First-principles data

ThIrSi in I41md | r2SCAN+rVV10 | ρ 12.04 g/cc | energy relative to competing phases 18 meV per atom | atomisation energy per atom 7.33 eV per atom | DOS at EF 0.76 per eV per atom